DFT results

According to PBEsol, Ce in a {Ca9Lu3}[Al8](Si9Al3)O48 host has a unit-cell parameter of the host of 11.851 angstrom.